We ran harmonic transition-state theory on RPBE//rev-vdW-DF2 on the surface step SiCl2F2(ads) → SiCl2F(ads) + F(ads) on CsCl-structured RuSi(110) with mixed Ru/Si termination (remark: DFT didn't follow the whole path; the reactant is unbound in this method, so this means little) and found that its log10 of the forward rate constant in s⁻¹ (200 °C) is -0.7, its log10 of the forward rate constant in s⁻¹ (300 °C) is 1.6 and its log10 of the forward rate constant in s⁻¹ (400 °C) is 3.1. When the reaction Rh(acac)(CO)2* + O* → Rh(CH3C(O)CHC(CH2)O)(CO)2* + OH* on Rh(111) (acac: acetylacetonate) is calculated with harmonic transition-state theory on r2SCAN+rVV10//rev-vdW-DF2 (remark: the same calculation in rev-vdW-DF2 missed its lab check on barriers; the barrier may be too low, as DFT didn't follow the whole path; the slab's lower magnetic state isn't used), the log10 of the forward rate constant in s⁻¹ (200 °C, per site at unit coverages) is 3.5, the log10 of the forward rate constant in s⁻¹ (300 °C, per site at unit coverages) is 5.1, the log10 of the forward rate constant in s⁻¹ (400 °C, per site at unit coverages) is 6.2 and the log10 of the backward rate constant in s⁻¹ (300 °C, per site at unit coverages) is 2.6. When *SiF3N(CH3)2 → *SiF2N(CH3)2 + *F on CoSi2(111) (Si-terminated) is calculated with harmonic transition-state theory on rev-vdW-DF2 (remark: this method missed its lab check on barriers; the saddle is mainly another motion than the bond's breaking), the log10 of the forward rate constant in s⁻¹ (200 °C) is 6.0, the log10 of the forward rate constant in s⁻¹ (300 °C) is 6.9, the log10 of the forward rate constant in s⁻¹ (400 °C) is 7.5, the log10 of the backward rate constant in s⁻¹ (300 °C, per site at unit coverages) is 1.8 and the log10 of the reaction probability per collision from the gas (300 °C) is -6.3. When the dissociation of Mo(NH3)Cl2* into MoCl2* and NH3* on Mo/N-terminated β-Mo2N(001) is calculated with harmonic transition-state theory on optB88-vdW//rev-vdW-DF2 (remark: the same calculation in rev-vdW-DF2 missed its lab check on barriers), the log10 of the forward rate constant in s⁻¹ (200 °C) is 5.0, the log10 of the forward rate constant in s⁻¹ (300 °C) is 6.5 and the log10 of the forward rate constant in s⁻¹ (400 °C) is 7.6. When acac ligand detachment from Ir(acac)3* to give Ir(acac)2* + acac* on Ir(111) with O preadsorbed at 5.0 × 10¹⁴ atoms/cm² (1.61 nm² cell, acac: acetylacetonate) is calculated with harmonic transition-state theory on RPBE//rev-vdW-DF2 (remark: DFT didn't follow the whole path; may be too fast, as any rise to the separated fragments isn't counted; the reactant is unbound in this method, so this means little), the log10 of the forward rate constant in s⁻¹ (200 °C) is 4.2, the log10 of the forward rate constant in s⁻¹ (300 °C) is 6.0 and the log10 of the forward rate constant in s⁻¹ (400 °C) is 7.2. We ran harmonic transition-state theory on optB88-vdW//rev-vdW-DF2 on the reaction RuO(EtCp)* → Ru(EtCp)* + O* on Ru(10-15) (remark: the same calculation in rev-vdW-DF2 missed its lab check on barriers) and found that its log10 of the forward rate constant in s⁻¹ (200 °C) is 9.3, its log10 of the forward rate constant in s⁻¹ (300 °C) is 10.0, its log10 of the forward rate constant in s⁻¹ (400 °C) is 10.5 and its log10 of the backward rate constant in s⁻¹ (300 °C, per site at unit coverages) is 2.7. When the reaction Al(N(CH3)2)2(Cp)* → Al(N(CH3)2)(Cp)* + N(CH3)2* on Al-terminated γ-TiAl(110) is calculated with harmonic transition-state theory on r2SCAN+rVV10//rev-vdW-DF2 (remark: the same calculation in rev-vdW-DF2 missed its lab check on barriers; the slab's lower magnetic state isn't used), the log10 of the forward rate constant in s⁻¹ (200 °C) is 8.8, the log10 of the forward rate constant in s⁻¹ (300 °C) is 9.5, the log10 of the forward rate constant in s⁻¹ (400 °C) is 10.1, the log10 of the backward rate constant in s⁻¹ (300 °C, per site at unit coverages) is 5.5 and the log10 of the reaction probability per collision from the gas (300 °C) is 0.0. When CH3OH* → CH3O* + H* on Pt(111) is calculated with harmonic transition-state theory on optB88-vdW//rev-vdW-DF2 (remark: the same calculation in rev-vdW-DF2 missed its lab check on barriers), the log10 of the forward rate constant in s⁻¹ (200 °C) is 4.9, the log10 of the forward rate constant in s⁻¹ (300 °C) is 6.2, the log10 of the forward rate constant in s⁻¹ (400 °C) is 7.0, the log10 of the backward rate constant in s⁻¹ (300 °C, per site at unit coverages) is 10.9 and the log10 of the reaction probability per collision from the gas (300 °C) is -4.9. When NH* + O* → OH* + N* on Co(0001) is calculated with harmonic transition-state theory on optB88-vdW//rev-vdW-DF2 (remark: the same calculation in rev-vdW-DF2 missed its lab check on barriers), the log10 of the forward rate constant in s⁻¹ (200 °C, per site at unit coverages) is -1.1, the log10 of the forward rate constant in s⁻¹ (300 °C, per site at unit coverages) is 1.4, the log10 of the forward rate constant in s⁻¹ (400 °C, per site at unit coverages) is 3.1 and the log10 of the backward rate constant in s⁻¹ (300 °C, per site at unit coverages) is 4.4. We ran harmonic transition-state theory on r2SCAN+rVV10//rev-vdW-DF2 on the reaction CHNH* → HCN* + H* on Mo(111) (remark: the same calculation in rev-vdW-DF2 missed its lab check on barriers) and found that its log10 of the forward rate constant in s⁻¹ (200 °C) is 5.2, its log10 of the forward rate constant in s⁻¹ (300 °C) is 6.5, its log10 of the forward rate constant in s⁻¹ (400 °C) is 7.5 and its log10 of the backward rate constant in s⁻¹ (300 °C, per site at unit coverages) is -1.6. We ran harmonic transition-state theory on rev-vdW-DF2 on the cyclo[CH2CH2CH2CHCH](a) → cyclo[CH2CH2CHCHCH](a) + H(a) step on a TaSi2(10-12) slab with Si termination (remark: this method missed its lab check on barriers) and found that its log10 of the forward rate constant in s⁻¹ (200 °C) is 7.3, its log10 of the forward rate constant in s⁻¹ (300 °C) is 8.3, its log10 of the forward rate constant in s⁻¹ (400 °C) is 9.0, its log10 of the backward rate constant in s⁻¹ (300 °C, per site at unit coverages) is 7.4 and its log10 of the reaction probability per collision from the gas (300 °C) is -1.1. We ran harmonic transition-state theory on optB88-vdW//rev-vdW-DF2 on the reaction SiClI2* → SiI2* + Cl* on Si-terminated ZrSi2(021) (axes c < a < b) (remark: the same calculation in rev-vdW-DF2 missed its lab check on barriers; the saddle has no imaginary mode on a rigid slab; the surface itself rearranges; the saddle is mainly another motion than the bond's breaking) and found that its log10 of the forward rate constant in s⁻¹ (200 °C) is 7.5, its log10 of the forward rate constant in s⁻¹ (300 °C) is 8.3, its log10 of the forward rate constant in s⁻¹ (400 °C) is 8.9 and its log10 of the backward rate constant in s⁻¹ (300 °C, per site at unit coverages) is 2.5. We ran harmonic transition-state theory on optB88-vdW//rev-vdW-DF2 on dissociation of adsorbed SiFI2 into adsorbed SiI2 and an adsorbed F atom on Si-terminated IrSi(011) (axes b < a < c) (remark: the same calculation in rev-vdW-DF2 missed its lab check on barriers) and found that its log10 of the forward rate constant in s⁻¹ (200 °C) is 8.0, its log10 of the forward rate constant in s⁻¹ (300 °C) is 8.8, its log10 of the forward rate constant in s⁻¹ (400 °C) is 9.4 and its log10 of the backward rate constant in s⁻¹ (300 °C, per site at unit coverages) is 3.9. We ran harmonic transition-state theory on r2SCAN+rVV10//rev-vdW-DF2 on Al(C2H5)Br2(a) → AlBr2(a) + C2H5(a) at the Al-terminated Al3Ti(110) surface (remark: the same calculation in rev-vdW-DF2 missed its lab check on barriers) and found that its log10 of the forward rate constant in s⁻¹ (200 °C) is 8.9, its log10 of the forward rate constant in s⁻¹ (300 °C) is 9.5, its log10 of the forward rate constant in s⁻¹ (400 °C) is 9.9, its log10 of the backward rate constant in s⁻¹ (300 °C, per site at unit coverages) is 11.7 and its log10 of the reaction probability per collision from the gas (300 °C) is 0.0. When the reaction SiClI2* → SiClI* + I* on Ni-terminated δ-Ni2Si(100) (axes b < a < c) is calculated with harmonic transition-state theory on optB88-vdW//rev-vdW-DF2 (remark: the same calculation in rev-vdW-DF2 missed its lab check on barriers; a bond is so stretched that an adsorbate may be little more than its pieces; the path may not begin at the reactant's pose; no saddle was found on the path), the log10 of the forward rate constant in s⁻¹ (200 °C) is 12.0, the log10 of the forward rate constant in s⁻¹ (300 °C) is 12.3 and the log10 of the forward rate constant in s⁻¹ (400 °C) is 12.5. We ran harmonic transition-state theory on optB88-vdW//rev-vdW-DF2 on the surface reaction SiI2CH2CHCH2* → SiICH2CHCH2* + I* on the Si-terminated MnP-type RhSi(011) surface (axes b < a < c) (remark: the same calculation in rev-vdW-DF2 missed its lab check on barriers; no saddle, as the path falls straight to the products) and found that its log10 of the forward rate constant in s⁻¹ (200 °C) is 10.9, its log10 of the forward rate constant in s⁻¹ (300 °C) is 11.2, its log10 of the forward rate constant in s⁻¹ (400 °C) is 11.5 and its log10 of the backward rate constant in s⁻¹ (300 °C, per site at unit coverages) is 8.1.